First-principles data

Task: estimate the r²SCAN result for La$_2$Mg$_6$Si$_3$ in P$\bar{6}$2m.
Answer: elastic stiffness C11 111 GPa, elastic stiffness C12 25.3 GPa, elastic stiffness C13 32.1 GPa, elastic stiffness C33 116 GPa and elastic stiffness C44 47.0 GPa

Task: estimate the r2SCAN+rVV10 result for vanadia in C2/m.
Answer: elastic stiffness C11 221 GPa, elastic stiffness C12 124 GPa, elastic stiffness C13 57.8 GPa, elastic stiffness C22 266 GPa, elastic stiffness C23 42.3 GPa and elastic stiffness C33 48.6 GPa